[HISS] sulfur in place of carbon close to where SiO2 meets the polar surfaces of the 4H polytype of SiC, Si-coordinated site (CN = 4) in 4H-SiC, d = 1.2 Å from interface 1, (0001) Si face in contact with SiO2 (remark: one site in one model; shallow levels aren't counted): lowest-formation-energy charge state with the Fermi level at the valence band edge of 4H-SiC = 2 e, lowest-formation-energy charge state at the 4H-SiC conduction band minimum = 0.00 e